Calculated properties

r2SCAN gives a Zn atom (bonded to 4 O; 3.12 Å from the defect) at an O vacancy (charge 0; the missing O was bonded to 4 Zn; nearest metals Zn at 1.4 Å, Zn at 1.6 Å, Zn at 1.7 Å, Zn at 2.3 Å and Zn at 3.1 Å) in amorphous In-Zn mixed oxide with a molar In-to-Zn ratio of 1:2 (remark: such values missed their lab check; a learned potential made the glass; the sign means little, as η is near 1) a ⁶⁷Zn quadrupole coupling C_Q (eQV_zz/h) of -13.4 MHz and a ηQ of 0.99.